{"compound": "MgLa4Ag2Zn", "space_group": "R-3m", "system": "+1% uniaxial strain along [0001]", "method": "PET-OMat-S (machine-learned potential)", "strain-induced change in total energy [meV atom⁻¹]": 0.556, "σ (uniaxial, tension positive) [GPa]": 0.611}